Computed values

Within r2SCAN+rVV10, the reaction [C2H2O2]H* + RuO4 → [C2H2O2]ORuO2(OH)* at a full inhibitor layer of acetic acid (bound by AcOH + OH* → C2H3O2* + H2O; 3.4 per nm²), less one molecule per cell, on amorphous SiO$_2$ with 4.1×10¹⁴ OH/cm² (cell footprint 1.45 nm²) (remark: not checked against measurements; one patch of a glass that a learned potential made; the slab has a lower form) is found to have an E$_{TS}$ − E(separated reactants) of 0.74 eV, an activation energy from the adsorbed state of 1.29 eV and a reaction energy with the products still adsorbed, referenced to the separated reactants of -1.28 eV.